Computed values

## CdInPTe (R3m, no. 160)
r2SCAN results
C33: 99.90 GPa
C44: 17.87 GPa
Poisson's ratio (Voigt–Reuss–Hill average): 0.313
isotropic aggregate V_P: 3.895 km s⁻¹
transverse elastic wave velocity in the polycrystal: 2.031 km s⁻¹
elastic-constant Debye temperature T_D: 217.7 K

## CaRhGa (P4/nmm, no. 129)
r2SCAN results
C33: 75.61 GPa
C44: 29.40 GPa
Poisson's ratio (Voigt–Reuss–Hill average): 0.242
isotropic aggregate V_P: 4.335 km s⁻¹
transverse elastic wave velocity in the polycrystal: 2.528 km s⁻¹
elastic-constant Debye temperature T_D: 302.3 K

## Ta2Nb3VN6 (P-6m2, no. 187)
PBEsol results
C33: 665.0 GPa
C44: 191.0 GPa
Poisson's ratio (Voigt–Reuss–Hill average): 0.252
isotropic aggregate V_P: 7.645 km s⁻¹
transverse elastic wave velocity in the polycrystal: 4.402 km s⁻¹
elastic-constant Debye temperature T_D: 672.8 K

## SnTi2Se6 (R-3, no. 148)
rVV10 results
C33: 39.54 GPa
C44: 8.96 GPa
largest normal-mode wavenumber at the simulation cell's Brillouin-zone center: 261.9 1/cm
Poisson's ratio (Voigt–Reuss–Hill average): 0.342

## Rb2NaLiTe2 (P-4m2)
PBEsol results
C33: 26.89 GPa
C44: 8.04 GPa
Poisson's ratio (Voigt–Reuss–Hill average): 0.282
isotropic aggregate V_P: 2.894 km s⁻¹
transverse elastic wave velocity in the polycrystal: 1.594 km s⁻¹
elastic-constant Debye temperature T_D: 163.2 K

## SrMgCu2Zn2 (P-3m1, no. 164)
HSE06 results
C33: 67.68 GPa
C44: 19.87 GPa
Poisson's ratio (Voigt–Reuss–Hill average): 0.286
isotropic aggregate V_P: 4.040 km s⁻¹
transverse elastic wave velocity in the polycrystal: 2.211 km s⁻¹
elastic-constant Debye temperature T_D: 269.7 K

## Cs2SnClBr5 (I4mm, no. 107)
PBEsol results
C33: 16.89 GPa
C44: 7.54 GPa
Poisson's ratio (Voigt–Reuss–Hill average): 0.264
isotropic aggregate V_P: 2.084 km s⁻¹
transverse elastic wave velocity in the polycrystal: 1.181 km s⁻¹
elastic-constant Debye temperature T_D: 120.1 K

## Hg2PtCu3 (P-3m1, no. 164)
PBEsol results
C33: 306.9 GPa
C44: 40.84 GPa
transverse elastic wave velocity in the polycrystal: 1.697 km s⁻¹
elastic-constant Debye temperature T_D: 234.6 K